Computed values

With r2SCAN+rVV10 with HSE06 band edges, we obtain for P63mc CdS(10-10) on F-43m SiC(100) a valence band step from SiC to CdS of -0.0434 eV and a conduction band step from SiC to CdS of -0.0758 eV.
With r2SCAN+rVV10 with HSE06 band edges, we obtain for F-43m ZnSe(110) on I4/mmm Sm2O2Te(103) (remark: 4f levels left out) a valence band step from Sm<sub>2</sub>O<sub>2</sub>Te to ZnSe of -0.352 eV and a conduction band step from Sm<sub>2</sub>O<sub>2</sub>Te to ZnSe of -0.0355 eV.
Calculations on cubic RbBr (110) grown on X<sub>1</sub>-La<sub>2</sub>SiO<sub>5</sub> (100), coincidence cell 2 with r2SCAN+rVV10 with HSE06 band edges yield a valence band step from La<sub>2</sub>SiO<sub>5</sub> to RbBr of 0.0154 eV and a conduction band step from La<sub>2</sub>SiO<sub>5</sub> to RbBr of -0.866 eV.
Calculations on tetragonal MgF<sub>2</sub> (101) grown on hexagonal MoS<sub>2</sub> (0001) with r2SCAN+rVV10 with HSE06 band edges yield a valence band step from MoS<sub>2</sub> to MgF<sub>2</sub> of -4.59 eV and a conduction band step from MoS<sub>2</sub> to MgF<sub>2</sub> of 3.59 eV.
Calculations on Pm-3m KZnF3(110) on Fd-3m ZnCr2O4(110), fit 2 with r2SCAN+rVV10 with HSE06 band edges yield a valence band step from ZnCr<sub>2</sub>O<sub>4</sub> to KZnF<sub>3</sub> of -2.69 eV and a conduction band step from ZnCr<sub>2</sub>O<sub>4</sub> to KZnF<sub>3</sub> of -0.568 eV.
With r2SCAN+rVV10 with HSE06 band edges, we obtain for P3221 SiO2(10-10) on Pcca BiGaO3(010) a valence band step from BiGaO<sub>3</sub> to SiO<sub>2</sub> of -1.64 eV and a conduction band step from BiGaO<sub>3</sub> to SiO<sub>2</sub> of 3.29 eV.
Calculations on Fm-3m KH(100) on R-3m Ba2NF(10-14) with r2SCAN+rVV10 with HSE06 band edges yield a valence band step from Ba<sub>2</sub>NF to KH of -1.89 eV and a conduction band step from Ba<sub>2</sub>NF to KH of 0.774 eV.
With r2SCAN+rVV10 with HSE06 band edges, we obtain for Fm-3m NaF(100) on P-3m1 MgAl2C2(10-11) a valence band step from MgAl<sub>2</sub>C<sub>2</sub> to NaF of -6.23 eV and a conduction band step from MgAl<sub>2</sub>C<sub>2</sub> to NaF of 0.0759 eV.
Calculations on trigonal MgCl<sub>2</sub> (0001) grown on cubic AlAs (110) with r2SCAN+rVV10 with HSE06 band edges yield a valence band step from AlAs to MgCl<sub>2</sub> of -3.24 eV and a conduction band step from AlAs to MgCl<sub>2</sub> of 1.78 eV.
With r2SCAN+rVV10 with HSE06 band edges, we obtain for hexagonal CdSe (0001)B grown on rhombohedral Ca<sub>2</sub>AsI (0001), coincidence cell 2 a valence band step from Ca<sub>2</sub>AsI to CdSe of -0.538 eV and a conduction band step from Ca<sub>2</sub>AsI to CdSe of -1.19 eV.
With r2SCAN+rVV10 with HSE06 band edges, we obtain for orthorhombic Zn<sub>2</sub>SnO<sub>4</sub> (101) [spinel (111)] grown on hexagonal AlN (0001)A a valence band step from AlN to Zn<sub>2</sub>SnO<sub>4</sub> of -1.19 eV and a conduction band step from AlN to Zn<sub>2</sub>SnO<sub>4</sub> of -4.01 eV.
Calculations on P4/nmm LaOBr(001) on P4/nmm BiOI(001) with r2SCAN+rVV10 with HSE06 band edges yield a valence band step from BiOI to LaOBr of -0.417 eV and a conduction band step from BiOI to LaOBr of 2.60 eV.
With r2SCAN+rVV10 with HSE06 band edges, we obtain for hexagonal MoS<sub>2</sub> (0001) grown on hexagonal BN (0001) a valence band step from BN to MoS<sub>2</sub> of 0.891 eV and a conduction band step from BN to MoS<sub>2</sub> of -3.18 eV.
Calculations on cubic BaSnO<sub>3</sub> (110) grown on orthorhombic Sr<sub>2</sub>Nb<sub>2</sub>O<sub>7</sub> (010) with r2SCAN+rVV10 with HSE06 band edges yield a valence band step from Sr<sub>2</sub>Nb<sub>2</sub>O<sub>7</sub> to BaSnO<sub>3</sub> of 0.0147 eV and a conduction band step from Sr<sub>2</sub>Nb<sub>2</sub>O<sub>7</sub> to BaSnO<sub>3</sub> of -1.45 eV.
With r2SCAN+rVV10 with HSE06 band edges, we obtain for cubic RbCl (100) grown on orthorhombic AlTaO<sub>4</sub> (010) a valence band step from AlTaO<sub>4</sub> to RbCl of -1.26 eV and a conduction band step from AlTaO<sub>4</sub> to RbCl of 0.0525 eV.
With r2SCAN+rVV10 with HSE06 band edges, we obtain for I4/mmm Rb2CaH4(001) on P42/mnm SnO2(100) a valence band step from SnO<sub>2</sub> to Rb<sub>2</sub>CaH<sub>4</sub> of 2.81 eV and a conduction band step from SnO<sub>2</sub> to Rb<sub>2</sub>CaH<sub>4</sub> of 4.38 eV.
Calculations on Pmc21 ScAlN2(010) [wurtzite (10-10)] on R-3c Al2O3(01-12) with r2SCAN+rVV10 with HSE06 band edges yield a valence band step from Al<sub>2</sub>O<sub>3</sub> to ScAlN<sub>2</sub> of 1.92 eV and a conduction band step from Al<sub>2</sub>O<sub>3</sub> to ScAlN<sub>2</sub> of -2.07 eV.
With r2SCAN+rVV10 with HSE06 band edges, we obtain for cubic LiBr (100) grown on tetragonal ZnSiAs<sub>2</sub> (100) a valence band step from ZnSiAs<sub>2</sub> to LiBr of -1.60 eV and a conduction band step from ZnSiAs<sub>2</sub> to LiBr of 2.84 eV.
Calculations on cubic K<sub>2</sub>Se (110) grown on monoclinic Ga<sub>2</sub>Se<sub>3</sub> (010) with r2SCAN+rVV10 with HSE06 band edges yield a valence band step from Ga<sub>2</sub>Se<sub>3</sub> to K<sub>2</sub>Se of -0.485 eV and a conduction band step from Ga<sub>2</sub>Se<sub>3</sub> to K<sub>2</sub>Se of 0.419 eV.
With r2SCAN+rVV10 with HSE06 band edges, we obtain for orthorhombic Ba<sub>2</sub>ZnSb<sub>2</sub> (110) grown on tetragonal MgF<sub>2</sub> (110) a valence band step from MgF<sub>2</sub> to Ba<sub>2</sub>ZnSb<sub>2</sub> of 7.80 eV and a conduction band step from MgF<sub>2</sub> to Ba<sub>2</sub>ZnSb<sub>2</sub> of -1.22 eV.
Calculations on hexagonal GaN (11-20) grown on tetragonal ZnGa<sub>2</sub>S<sub>4</sub> (100) with r2SCAN+rVV10 with HSE06 band edges yield a valence band step from ZnGa<sub>2</sub>S<sub>4</sub> to GaN of 1.96 eV and a conduction band step from ZnGa<sub>2</sub>S<sub>4</sub> to GaN of 1.59 eV.
With r2SCAN+rVV10 with HSE06 band edges, we obtain for cubic CdF<sub>2</sub> (111) grown on hexagonal MoS<sub>2</sub> (0001) a valence band step from MoS<sub>2</sub> to CdF<sub>2</sub> of -3.85 eV and a conduction band step from MoS<sub>2</sub> to CdF<sub>2</sub> of -0.0669 eV.
With r2SCAN+rVV10 with HSE06 band edges, we obtain for cubic GaSb (100) grown on cubic Ge (100) a valence band step from Ge to GaSb of -0.238 eV and a conduction band step from Ge to GaSb of -0.295 eV. Experiment gives the interface of Ge with GaSb a valence band offset of 0.2 eV (in size, photoemission) and a conduction band offset of 0.2 eV (Ge's edge is the higher, (110) face, amorphous Ge on GaSb(110), staggered gaps, photoemission).
Calculations on cubic CdF<sub>2</sub> (111) grown on cubic CaTe (100) with r2SCAN+rVV10 with HSE06 band edges yield a valence band step from CaTe to CdF<sub>2</sub> of -4.62 eV and a conduction band step from CaTe to CdF<sub>2</sub> of -1.41 eV.
With r2SCAN+rVV10 with HSE06 band edges, we obtain for rhombohedral Fe<sub>2</sub>O<sub>3</sub> (0001) grown on trigonal GaPO<sub>4</sub> (0001) a valence band step from GaPO<sub>4</sub> to Fe<sub>2</sub>O<sub>3</sub> of 1.58 eV and a conduction band step from GaPO<sub>4</sub> to Fe<sub>2</sub>O<sub>3</sub> of -1.69 eV.
With r2SCAN+rVV10 with HSE06 band edges, we obtain for Pnma LaGaO3(100) on Pnma LaRhO3(100) a valence band step from LaRhO<sub>3</sub> to LaGaO<sub>3</sub> of -1.52 eV and a conduction band step from LaRhO<sub>3</sub> to LaGaO<sub>3</sub> of 1.84 eV.
With r2SCAN+rVV10 with HSE06 band edges, we obtain for Fm-3m Mg2Si(111) on Pnma SrCaSi(100) a valence band step from SrCaSi to Mg<sub>2</sub>Si of 0.355 eV and a conduction band step from SrCaSi to Mg<sub>2</sub>Si of 0.0510 eV.
With r2SCAN+rVV10 with HSE06 band edges, we obtain for cubic ScF<sub>3</sub> (110) grown on cubic InP (110) a valence band step from InP to ScF<sub>3</sub> of -5.54 eV and a conduction band step from InP to ScF<sub>3</sub> of 1.87 eV.
Calculations on tetragonal CdSnP<sub>2</sub> (110) grown on orthorhombic LaInO<sub>3</sub> (100) with r2SCAN+rVV10 with HSE06 band edges yield a valence band step from LaInO<sub>3</sub> to CdSnP<sub>2</sub> of 2.11 eV and a conduction band step from LaInO<sub>3</sub> to CdSnP<sub>2</sub> of -1.04 eV.
Calculations on tetragonal GeO<sub>2</sub> (100) grown on tetragonal SnO<sub>2</sub> (110) with r2SCAN+rVV10 with HSE06 band edges yield a valence band step from SnO<sub>2</sub> to GeO<sub>2</sub> of 0.128 eV and a conduction band step from SnO<sub>2</sub> to GeO<sub>2</sub> of 1.03 eV.
With r2SCAN+rVV10 with HSE06 band edges, we obtain for P42/mnm TiO2(110) on I41/a SrAu2O4(112) a valence band step from SrAu<sub>2</sub>O<sub>4</sub> to TiO<sub>2</sub> of -1.27 eV and a conduction band step from SrAu<sub>2</sub>O<sub>4</sub> to TiO<sub>2</sub> of -1.02 eV.
With r2SCAN+rVV10 with HSE06 band edges, we obtain for cubic NaF (100) grown on cubic C (100) a valence band step from C to NaF of -1.90 eV and a conduction band step from C to NaF of 1.63 eV.